Calculated properties

According to r2SCAN meta-GGA, GaPt₆Pd₅ (Immm, no. 71) has a Fermi-level DOS projected onto Pd 4d orbitals (per eV per Pd atom) of 1.19, a Fermi-level DOS projected onto Pt 5d orbitals (per eV per Pt atom) of 1.31, a Fermi-level DOS projected onto Ga 4s orbitals (per eV per Ga atom) of 0.064 and a Fermi-level DOS projected onto Ga 4p orbitals (per eV per Ga atom) of 0.14.
At the r2SCAN meta-GGA level, HfZrNiSi2 (C2/m) shows a 3p-projected electron count per Si site in the occupied bands of 3.0 and an occupied Si 3p band center relative to the Fermi level of -3.73 eV.
At the HSE06 hybrid DFT level, CsIO4 (Pnma) shows a theoretical band gap of 4.65 eV.
According to r2SCAN meta-GGA, Zn₂TiZr (P4/mmm, no. 123) has a nearest-neighbour Ti–Zn distance of 2.70 Å and a nearest-neighbour Zr–Zn distance of 2.89 Å.
At the r2SCAN meta-GGA level, GdAsS (Pnma, no. 62) shows a shortest As–As distance of 2.53 Å and a nearest-neighbour Gd–S distance of 2.82 Å.
According to r2SCAN meta-GGA, Pd4Au4Bi (I4/mmm) has an average Pd Bader charge of -0.06 e, an average Au Bader charge of -0.14 e and an average Bi Bader charge of 0.79 e.
According to r2SCAN+U+rVV10, TiTl₂Cl₅ (Pmmm, no. 47) has a hole effective mass along b of 5.5 mₑ and an a-axis hole effective mass of 8.8 mₑ.
At the r2SCAN meta-GGA level, zincblende beryllium polonide shows an energy separation ΔE to the next valence band of 0.00 eV.
According to r2SCAN meta-GGA, Sr2MgZn2 (Immm) (remark: metallic, and in good metals electrons carry most of the heat) has a B/G of 1.96, a longitudinal sound velocity of 3.65 km s⁻¹, a vt of 2.01 km s⁻¹, a mean sound velocity vm of 2.24 km s⁻¹, a Debye temperature θD of 218 K and a κL,min of 0.45 W m⁻¹ K⁻¹.
According to r2SCAN meta-GGA, K₃Na₃Nb₈O₃₅P₅ (R32, no. 155) has a pressure derivative of the band gap of -1.2 meV/GPa, a theoretical dE_g/d ln V of 0.12 eV, a theoretical hydrostatic deformation potential of the lowest direct gap (dE/d ln V) of 0.16 eV and a hydrostatic bulk modulus of 105 GPa.
At the r2SCAN+U level, Cu₃Fe₂Se₆O₁₈ (P2₁/c, no. 14) shows a maximum sphere-projected spin moment of 4.00 Bohr magnetons and an energy of the lowest competing magnetic order relative to the lowest altermagnetic order of -3.1 meV per magnetic atom.
According to r2SCAN+rVV10, CeBr3Cl (Imma) has a hole effective mass along b of 1.4 mₑ, an a-axis hole effective mass of 1.5 mₑ and a c-axis hole effective mass of 1.6 mₑ.